First-principles data

## AsPSe4 (space group C2/c)
r2SCAN+rVV10 results
P–Se nearest-neighbor distance: 2.19 Å
As–Se nearest-neighbor distance: 2.47 Å

## La3Ni4Sb4 (space group Immm, no. 71)
r2SCAN results
Ni–Sb nearest-neighbor distance: 2.44 Å
La–Ni nearest-neighbor distance: 3.23 Å